HSE06-D3(BJ)//r2SCAN+rVV10 run on amorphous Al2O3 with 7.2 OH per nm², inhibitor layer of hexamethyldisilazane (bound by SiMe3(NHSiMe3) + H* → SiC3H9* + SiC3H11N), 1.11 nm² cell (remark: r2SCAN+rVV10 missed its lab check on layers' densities and losses; one patch of a glass that a learned potential made; the slab has a lower form; this layer may not form) finished: saturated surface coverage, with filling stopped when sites run out or the energy gain per further molecule is more than 0.5 eV below that of the first = 2.7 molecules per nm²
HSE06-D3(BJ)//r2SCAN+rVV10 run on amorphous SiO2 with 4.1 OH/nm², inhibitor layer of methoxytrimethylsilane (bound by SiMe3(OMe) + H* → SiC3H9* + CH4O), 1.45 nm² of surface per supercell (remark: r2SCAN+rVV10 missed its lab check on layers' densities and losses; one patch of a glass that a learned potential made; the slab has a lower form; this layer may not form) finished: saturated surface coverage, with filling stopped when sites run out or the energy gain per further molecule is more than 0.5 eV below that of the first = 2.8 molecules per nm²